formula  system  functional  remark  result
uncovered (110) face of tantalum  B atom (in BCl2; bonded to 2 Cl, and to 3 Ta of the surface) of the adsorbed product of the step BCl3 → BCl2* + Cl*, coverage 0.81 per nm²  r2SCAN+rVV10  the product may have lower forms  shortest B–Cl bond length 1.78 angstrom; B-Cl bond length (max) 2.01 angstrom; shortest B–Ta bond length to the surface 2.22 angstrom; length of the longest bond from boron to surface tantalum 2.55 angstrom; height relative to the topmost heavy atom of the surface before adsorption 1.8 angstrom
OH-terminated m-HfO₂(001) (7.6 bridging OH nm⁻²)  B atom (bonded to 3 Cl, and to O of the surface) of intact adsorbed BCl3, coverage 0.95 per nm²  r2SCAN+rVV10  -  shortest B–Cl bond length 1.86 angstrom; B-Cl bond length (max) 1.97 angstrom; adsorbate–substrate bond distance d(B–O) 1.41 angstrom; height relative to the topmost heavy atom of the surface before adsorption 1.3 angstrom